DFT results

Formula	Symmetry	System	Method	Average DOS within approximately ±0.2 eV of the Fermi level [states/eV per atom]	Elastic strain energy [meV per atom]	Average of the two in-plane principal stresses (tension taken as positive) [GPa]
tetragonal BaAg2Sn2	I4/mmm	biaxial ε∥ = -1.5%, (100) plane	TM	0.364	5.651	-2.084